First-principles data

Within HSE06 + SOC, InBiTe3 in P21/m, #11 is found to have a Seebeck coefficient α (undoped, direction of maximum σ, T = 300 K) of -482 μV/K, a Seebeck coefficient α (undoped, direction of maximum σ, T = 600 K) of -308 μV/K, a Seebeck coefficient α (undoped, direction of maximum σ, T = 900 K) of -212 μV/K, a Seebeck coefficient α without doping (second most conductive axis, T = 300 K) of 260 μV/K, a Seebeck coefficient α without doping (second most conductive axis, T = 600 K) of 145 μV/K and a Seebeck coefficient α without doping (second most conductive axis, T = 900 K) of 95 μV/K.